- AgSb2F12 (space group P-1): PBEsol+D3(BJ) DOS near EF (about ±0.4 eV) 0.252 states/eV per atom
- NbMo3Se6Te2 (space group P3m1, trigonal), +1.6% biaxial strain in the (0001) plane: HSE06+D3(BJ) (remark: doubtful: the average over energy may be far from the value at the Fermi level itself, and can even change the other way) DOS near EF (about ±0.4 eV) 0.190 states/eV per atom
- Pt2PdMn3 (space group P3m1), spins ferromagnetic: HSE DOS near EF (about ±0.4 eV) 0.408 states/eV per atom, spin polarization near the Fermi level -32.19 %, maximum atom-resolved spin moment 4.370 μ_B
- C8H6N2O2Te4 (space group P-1), +2% biaxial strain in the (010) plane, other dimensions held: rVV10 DOS near EF (about ±0.4 eV) 0.112 states/eV per atom, elastic strain energy 1.250 meV/atom, mean in-plane stress σ∥ (positive = tensile) 0.629 GPa
- Pb7SiC4 (space group P3m1, trigonal), at 4 GPa: HSE DOS near EF (about ±0.4 eV) 0.256 states/eV per atom
- TaNb2WS8 (space group Imm2, orthorhombic), on the lattice of TaNb2WSe8: rev-vdW-DF2 DOS near EF (about ±0.4 eV) 0.611 states/eV per atom
- Ti12Cu3Ni (space group I4/mmm, tetragonal), +1% uniaxial strain along [110]: GGA-PBEsol DOS near EF (about ±0.4 eV) 1.047 states/eV per atom, elastic strain energy 0.532 meV/atom, uniaxial stress σ (positive in tension) 1.033 GPa
- Cr2TaNbC4 (space group P2/m, monoclinic): DFT-LDA DOS near EF (about ±0.4 eV) 0.669 states/eV per atom, spin polarization near the Fermi level 33.67 %, maximum atom-resolved spin moment 1.543 μ_B
- Cr2B (space group Fddd, orthorhombic), +4.5% uniaxial strain along [100], other dimensions held: HSE DOS near EF (about ±0.4 eV) 0.490 states/eV per atom, elastic strain energy 31.70 meV/atom, uniaxial stress σ (positive in tension) 23.49 GPa
- Ca3Ni8In (space group R3m), at 15 GPa: GGA-PBEsol DOS near EF (about ±0.4 eV) 0.731 states/eV per atom
- TiMo3S6Te2 (space group P3m1, trigonal): r²SCAN DOS near EF (about ±0.4 eV) 0.220 states/eV per atom
- ScBi3Ru2O9 (space group C2/m, monoclinic), at 20 GPa: r²SCAN DOS near EF (about ±0.4 eV) 0.264 states/eV per atom, spin polarization near the Fermi level -69.07 %, maximum atom-resolved spin moment 0.712 μ_B
- Sn4Si7C (space group Pm, monoclinic), -2% biaxial strain in the (010) plane: GGA-PBEsol DOS near EF (about ±0.4 eV) 0.162 states/eV per atom, elastic strain energy 8.073 meV/atom, mean in-plane stress σ∥ (positive = tensile) -2.842 GPa
- HfNbO4 (space group P-42_1m, tetragonal): TPSS DOS near EF (about ±0.4 eV) 0.559 states/eV per atom
- CdCoF5 (space group Immm, orthorhombic), spins alternating (001) planes: N12 DOS near EF (about ±0.4 eV) 0.527 states/eV per atom, maximum atom-resolved spin moment 2.460 μ_B, total energy with respect to the ferromagnetically initialised solution -14.53 meV per Co atom
- V3Se (space group I-42m), +1.5% uniaxial strain along [001]: HSE DOS near EF (about ±0.4 eV) 0.541 states/eV per atom